Calculated properties

C6H6NBr in P2_1/m, no. 11
functional: r²SCAN+rVV10
me* along a: 1.9 mₑ
b-axis electron effective mass: 6.4 mₑ